DFT results

Formula & Symmetry & Functional & Remark & E_f [eV atom⁻¹] \\
\hline
orthorhombic TaNb3AsBi3 & Pmm2, orthorhombic & DFT (LDA) & doubtful: it includes the strain energy of another functional's geometry & 0.1 \\
K5RbOTe2 & I4mm & DFT (PBEsol) & - & -1.0 \\
rhombohedral TaW2N3 & R32, rhombohedral & DFT (LDA) & - & -0.9 \\
hexagonal SrMg3Cu2 & P6/mmm, hexagonal & DFT (r2SCAN) & - & 0.0 \\
Pt2CuIn & I4/mmm & PET-OMat-S (machine-learned potential) & - & -0.4 \\
orthorhombic In2NP & Pmc2_1, orthorhombic & DFT (r2SCAN) & - & -0.1 \\
orthorhombic NbRu2CN2 & Amm2, orthorhombic & optB86b-vdW & doubtful: it includes the strain energy of another functional's geometry & -0.1 \\
tetragonal Ta3Au2 & I4/mmm, tetragonal & hybrid DFT (HSE06) & - & -0.2 \\
triclinic RbVOBr3Cl & P1, triclinic & WC & doubtful: it includes the strain energy of another functional's geometry & -1.5 \\
rhombohedral Cd6MgS7 & R3m, rhombohedral & rev-vdW-DF2 & - & -0.9 \\
monoclinic Ta2CuPdAl2 & C2/m, monoclinic & SevenNet-l3i5 (machine-learned potential) & - & -0.4 \\
tetragonal Cu2InAlTe4 & I-42m, tetragonal & r2SCAN+D3(BJ)-ATM & - & -0.4 \\